First-principles data

[DFT (r2SCAN)] Y2Pd2O5 in P42/m: bulk over shear modulus = 3.16, longitudinal sound speed = 5.67 km/s, transverse sound speed = 2.68 km/s, mean sound speed = 3.01 km/s, Debye temperature = 387 K, minimum lattice thermal conductivity = 1.1 W/(m K)
[DFT (r2SCAN)] V11Ru in Immm (remark: metallic, and in good metals electrons carry most of the heat): bulk over shear modulus = 4.14, longitudinal sound speed = 6.30 km/s, transverse sound speed = 2.69 km/s, mean sound speed = 3.04 km/s, Debye temperature = 383 K, minimum lattice thermal conductivity = 1.2 W/(m K)
[DFT (r2SCAN)] La2EuSi2 in P4/mbm: net moment = 0.00 μB per atom
[DFT (r2SCAN)] ScGaAl6 in Cmmm: volume = 16.9 Å³ per atom
[hybrid DFT (HSE06)] CsDyMo2O8 in P2/c (remark: 4f levels left out): calculated least direct gap = 5.01 eV
[DFT (r2SCAN)] CsCuRu2O8 in R-3: net moment = 0.17 μB per atom
[r2SCAN+rVV10] C10H6Cd2Cl4CuN4O4 in C2/c: energy of formation = -0.49 eV per atom
[DFT (r2SCAN)] Ca5Ag12Zn2 in C2/m: mean Bader charge (Ca) = 1.37 e, mean Bader charge (Ag) = -0.60 e, mean Bader charge (Zn) = 0.14 e
[DFT (r2SCAN)] MgPd14Sb in P4/mmm: mean Bader basin volume (Mg) = 5.4 Å³, mean Bader basin volume (Pd) = 15.9 Å³, mean Bader basin volume (Sb) = 16.1 Å³
[r2SCAN+rVV10] Rb4Sc3UTe8 in R-3m: calculated band gap = 0.14 eV
[DFT (r2SCAN)] Sr2RhPtSn4 in Amm2 (remark: metallic, and in good metals electrons carry most of the heat): bulk over shear modulus = 2.17, longitudinal sound speed = 3.55 km/s, transverse sound speed = 1.90 km/s, mean sound speed = 2.12 km/s, Debye temperature = 216 K, minimum lattice thermal conductivity = 0.48 W/(m K)
[DFT (r2SCAN)] Ti5Sn3N in P63/mcm: volume = 16.7 Å³ per atom
[DFT (r2SCAN)] Cu4Zn2Ge in Cmmm: mean Bader basin volume (Cu) = 12.5 Å³, mean Bader basin volume (Zn) = 13.6 Å³, mean Bader basin volume (Ge) = 16.4 Å³
[DFT (r2SCAN)] Zn8Si in I4/mmm (remark: elastically unstable): elastic constant (C11) = 103 GPa, elastic constant (C12) = 112 GPa, elastic constant (C13) = 54.8 GPa, elastic constant (C33) = 159 GPa, elastic constant (C44) = -2.2 GPa, elastic constant (C66) = 49.6 GPa
[DFT (r2SCAN)] MnFeAs in P-62m: interband ε2 (3 eV) = 12, interband ε2 (5 eV) = 9.1
[DFT (r2SCAN)] La5Rh2Pd2 in Cmce: field gradient Vzz (Rh) = -5.89 ×10²¹ V/m², field gradient's asymmetry (Rh) = 0.36, field gradient Vzz (Pd) = -4.52 ×10²¹ V/m², field gradient's asymmetry (Pd) = 0.08, quadrupole coupling size (Pd) = 72.1 MHz, highest NQR line (Pd) = 21.6 MHz
[DFT (r2SCAN)] Mg4Rh2SnSi in P-6m2: electrons per atom (filled shells, Rh 4d) = 8.7, band centre from the Fermi level (filled shells, Rh 4d) = -2.56 eV, electrons per atom (filled shells, Sn 5s) = 1.5, band centre from the Fermi level (filled shells, Sn 5s) = -7.97 eV, electrons per atom (filled shells, Sn 5p) = 3.4, band centre from the Fermi level (filled shells, Sn 5p) = -3.10 eV
[r2SCAN+rVV10] ordered MgTe0.5Se0.5 in I-42d: bulk modulus = 44 GPa
[DFT (r2SCAN)] Y6Ag2Zn in Immm: colour CIELAB (L*) = 80, colour CIELAB (a*) = -1, colour CIELAB (b*) = 3, colour CIELAB (C*) = 3
[DFT (r2SCAN)] CaAg2PdF6 in C2/m: gap slope with pressure = -58.8 meV/GPa, calculated gap slope with log volume = 3.02 eV, calculated least direct gap slope with log volume = 3.02 eV, hydrostatic bulk modulus = 51.3 GPa
[r2SCAN+U] LiFe(SeO4)Cl in P21/m: field gradient Vzz (Se) = 2.16 ×10²¹ V/m², field gradient's asymmetry (Se) = 0.57, field gradient Vzz (Cl) = 9.67 ×10²¹ V/m², field gradient's asymmetry (Cl) = 0.08, quadrupole coupling size (Cl) = 19.1 MHz, highest NQR line (Cl) = 9.56 MHz
[r2SCAN+rVV10] LaCu2Sb2O4S2 in I4/mmm: nearest neighbours (Sb–O) = 2.16 Å, nearest neighbours (Cu–S) = 2.34 Å, nearest neighbours (La–O) = 2.47 Å
[r2SCAN+rVV10] ordered BaSe1.5S0.5 in P1: bulk modulus = 36 GPa
[DFT (r2SCAN)] Fr2Ga2Sb2O7 in P-3m1: electron density of states mass = 1.5 m_e, effective density of conduction states at 300 K = 4.7e+19 per cm³, distance to the next conduction band = 0.93 eV, hole mass = 14 m_e, hole density of states mass = 26 m_e, effective density of valence states at 300 K = 3.4e+21 per cm³